Calculated properties

Cu: the Cu(111) surface with 2 C and 2 O added, and 1 Cu removed, structure d2c267 by PBEsol => ΔE vs. initial structure -0.29 eV
InSe: monolayer InSe with 3 S added and 1 Se removed, structure 93ef5d by PBEsol => ΔE vs. initial structure 0.12 eV
TiN: the TiN(001) surface with 1 Cl and 2 H added, and 1 N removed, structure 599807 by r2SCAN meta-GGA => ΔE vs. initial structure -0.75 eV
AlN: AlN with 2 C and 1 H added, structure e828e7 by PBEsol => ΔE vs. initial structure -4.98 eV
HfO2: polar orthorhombic HfO2 with 1 Si, 1 Y and 1 H added, and 2 Hf removed, structure 398786 by PBEsol => ΔE vs. initial structure -0.09 eV
SiC: 4H-SiC with 2 O and 1 H added, structure 467d80 by PBEsol => ΔE vs. initial structure 0.91 eV
Si: silicon with 3 P added and 4 Si removed, in charge state +1, structure 58d62a by PBEsol => ΔE vs. initial structure -0.31 eV
WSe2: monolayer WSe2 with 1 Au, 1 F and 2 W added, and 3 Se removed, structure 62b54f by PBEsol => ΔE vs. initial structure -0.01 eV